{"formula": "VMoF6", "sg": "R-3", "xc": "MACE-MPA-0 (machine-learned potential)", "single-crystal elastic constant C44 [GPa]": 49.80, "VRH Poisson's ratio": 0.227, "longitudinal sound speed in the polycrystalline material [km s⁻¹]": 4.688, "isotropic aggregate VS [km s⁻¹]": 2.786, "Debye temperature ΘD from the average sound velocity [K]": 378.1}